Simulation summary

| compound | space group | system | functional | remark | result |
|---|---|---|---|---|---|
| Cl$_{5}$Rb$_{2}$SbSe | I4mm, no. 107 | - | PBEsol+U | doubtful: the gap is so narrow that the bands may be inverted | reciprocal of the direction-averaged inverse hole effective mass 0.822 m₀ |
| Zr5Ta | P-62m | - | LDA | doubtful: it includes the strain energy of another functional's geometry | formation energy per atom 0.1 eV per atom |
| Cr$_{5}$Sc | C2/m, no. 12 | at the lattice parameters of ScMo$_{5}$ | LDA | doubtful | density of states within about 0.2 eV of the Fermi energy 1.524 states/eV per atom; spin polarization around the Fermi energy -2.74 %; highest spin magnetic moment among all atomic sites 1.816 Bohr magnetons |
| BaHfS$_{4}$Sr | P2$_{1}$/m, no. 11 | - | HSE06 | - | formation energy per atom -2.0 eV per atom |